DFT results

Ni4GeSi (Pmn21) by AM05 (remark: doubtful: it includes the strain energy of another functional's geometry) => ΔE_f -0.52 eV atom⁻¹
Hg2Te3Zn (Imm2) by r2SCAN meta-GGA => ΔE_f -0.31 eV atom⁻¹